Computed values

When the reaction HfCl4 → HfCl3* + Cl* at a full inhibitor layer of methanesulfonic acid (bound by MeSO3H + OH* → CH3SO3* + H2O; 4.2 per nm²), less one molecule per cell, on OH-terminated amorphous HfO$_2$ (6.7 OH nm⁻²) (A = 1.19 nm² per cell) is calculated with r²SCAN+rVV10 (remark: one patch of a glass that a learned potential made; the reference layer relaxed to a lower form), the shorter forming-or-breaking Hf-O distance at the TS is 2.19 Å, the TS Hf···O distance, longer reacting contact is 2.38 Å, the shorter forming-or-breaking Cl-Hf distance at the TS is 2.65 Å and the TS Cl···Hf distance, longer reacting contact is 2.96 Å.
We ran r²SCAN+rVV10 on the reaction [C5H9O2]* + HfCp(NMe2)3 → NMe2* + [C5H9O2]Hf(C5H5)(NMe2)2 (HfCp(NMe2)3 = (cyclopentadienyl)tris(dimethylamido)hafnium) at a full inhibitor layer of pivalic acid (bound by tBuCOOH + OH* → C5H9O2* + H2O; 2.8 per nm²) on OH-terminated amorphous SiO$_2$ (4.1 OH nm⁻²) (A = 1.45 nm² per cell) (remark: a spectator ligand has slipped on or left its metal; one patch of a glass that a learned potential made; the slab has a lower form) and found that its reacting Hf···O separation at the transition state is 2.34 Å, its reacting N···Si separation at the transition state is 1.84 Å, its reacting Hf···N separation at the transition state is 2.39 Å and its reacting O···Si separation at the transition state is 2.34 Å.
When the reaction [C2H3O2]* + HfCl4 → Cl* + [C2H3O2]HfCl3 at a full inhibitor layer of acetic acid (bound by AcOH + NH2* → C2H3O2* + NH3; 4.3 per nm²), less one molecule per cell, on a-Si$_3$N$_4$ with 4.3 NH$_2$/nm² and 4.3 NH/nm² (A = 1.16 nm² per cell) is calculated with r²SCAN+rVV10 (remark: one patch of a glass that a learned potential made; the slab has a lower form), the reacting Hf···O separation at the transition state is 2.28 Å, the reacting Cl···Si separation at the transition state is 2.31 Å, the reacting Hf···Cl separation at the transition state is 2.66 Å and the reacting O···Si separation at the transition state is 1.95 Å.
When the reaction [C2H5O]* + Hf(MeCp)2Me(OMe) → Me* + [C2H5O]Hf(MeCp)2(OMe) (Hf(MeCp)2Me(OMe) = methoxo(methyl)bis(methylcyclopentadienyl)hafnium) at a full inhibitor layer of ethanol (bound by EtOH → C2H5O* + ½ H2; 4.7 per nm²), less one molecule per cell, on clean copper (111) surface (A = 1.48 nm² per cell) is calculated with r²SCAN+rVV10 (remark: an unconfirmed saddle), the reacting Hf···O separation at the transition state is 2.62 Å, the reacting Hf···C separation at the transition state is 2.36 Å and the reacting C···Cu separation at the transition state is 2.42 Å.
We ran r²SCAN+rVV10 on the reaction [C3H7O]* + HfCp(NMe2)3 → NMe2* + [C3H7O]Hf(C5H5)(NMe2)2 (HfCp(NMe2)3 = (cyclopentadienyl)tris(dimethylamido)hafnium) at a full inhibitor layer of isopropanol (bound by iPrOH → C3H7O* + ½ H2; 3.8 per nm²) on clean ruthenium (0001) surface (A = 1.57 nm² per cell) (remark: an unconfirmed saddle) and found that its reacting Hf···O separation at the transition state is 1.96 Å, its reacting Hf···N separation at the transition state is 2.62 Å and its reacting N···Ru separation at the transition state is 3.39 Å.
We ran r²SCAN+rVV10 on the reaction [C2H5O]* + Hf(MeCp)2Me(OMe) → Me* + [C2H5O]Hf(MeCp)2(OMe) (Hf(MeCp)2Me(OMe) = methoxo(methyl)bis(methylcyclopentadienyl)hafnium) at a full inhibitor layer of ethanol (bound by EtOH → C2H5O* + ½ H2; 6.7 per nm²) on clean tungsten (110) surface (A = 1.48 nm² per cell) (remark: an inhibitor lifts off the surface, over an unknown barrier; includes a rearrangement of the surface) and found that its reacting Hf···O separation at the transition state is 1.98 Å, its reacting Hf···C separation at the transition state is 2.94 Å and its reacting C···W separation at the transition state is 3.61 Å.
We ran r²SCAN+rVV10 on the reaction HfCl4 → HfCl3* + Cl* at a full inhibitor layer of (dimethylamino)trimethylsilane (bound by SiMe3(NMe2) + H* → SiC3H9* + C2H7N; 2.8 per nm²) on Cu2O(100) with 5.6 bridging OH per nm² (a model of copper's native oxide) (1.43 nm² cell) and found that its reacting Hf···O separation at the transition state is 2.87 Å, its reacting Cl···Cu separation at the transition state is 3.68 Å, its reacting Hf···Cl separation at the transition state is 2.40 Å and its reacting O···Cu separation at the transition state is 1.92 Å.